Crystal, System, Method, Remark, "Segregation energy relative to the equivalent site in bulk NiAl (negative if bound), most stable site [eV]"
P substituting for Al at the Σ5 (310)[001] symmetric tilt grain boundary in CsCl-type NiAl, 1.29 solute atoms per nm², r²SCAN, not checked against measurements, -0.84